Mg11CdO12 (P-3m1)
functional: HSE
atomic volume: 9.6 Å3/atom